Simulation summary

a free-standing (101) film of 8 cation layers cut from polar orthorhombic (Pmn21) HfO2 (indexed on a 3.4 × 5.1 × 3.8 Å cell, bare, faces named by its polarization as cut) was studied in r2SCAN+rVV10 (remark: not checked against measurements; the film left that phase as it relaxed, and what it became depends on the search), where its effective coordination number in cation layer 1, counted from the positively polarized surface equals 4.8, its effective coordination number in cation layer 2, counted from the positively polarized surface equals 5.9, its effective coordination number in cation layer 3, counted from the positively polarized surface equals 6.4, its effective coordination number in cation layer 4, counted from the positively polarized surface equals 6.6, its effective coordination number in cation layer 5, counted from the positively polarized surface equals 6.8 and its effective coordination number in cation layer 6, counted from the positively polarized surface equals 6.8.
Within r2SCAN+rVV10, a slab model of the monoclinic ZrO2 (110) surface (P21/c, free-standing, 8 cation layers) (adsorbate density 1 H2O/39 Å² on each face) (remark: not checked against measurements) is found to have an effective coordination number (ECoN) of cation layer 1, counted from the surface (average of the two surfaces) of 5.9, an effective coordination number (ECoN) of cation layer 2, counted from the surface (average of the two surfaces) of 6.7, an effective coordination number (ECoN) of cation layer 3, counted from the surface (average of the two surfaces) of 6.7 and an effective coordination number (ECoN) of cation layer 4, counted from the surface (average of the two surfaces) of 6.7.